Calculated properties

Task: estimate the LDA on r2SCAN+rVV10 geometries result for a free-standing (011) film of 8 cation layers cut from polar orthorhombic (Pca21) Hf0.5Zr0.5O2 (polar axis c, Hf and Zr in alternate planes, with 3 HF taken up on each face per 37 Å² cell) (remark: not checked against measurements).
Answer: ΔE_bulk of the parent phase relative to the m-phase (P21/c) 43.3 meV per cation

Task: estimate the harmonic transition-state theory on r2SCAN+rVV10//rev-vdW-DF2 result for the reaction MoO(HCl)(NH)Cl3* → MoO(NH)Cl3* + HCl* on Mo/N-terminated β-Mo2N(001) (remark: the same calculation in rev-vdW-DF2 missed its lab check on barriers; may include the slab's own magnetism; no saddle, as the path falls straight to the products).
Answer: log₁₀ of the forward rate constant k_f (s⁻¹) at 200 °C 10.9, log₁₀ of the forward rate constant k_f (s⁻¹) at 300 °C 11.3 and log₁₀ of the forward rate constant k_f (s⁻¹) at 400 °C 11.5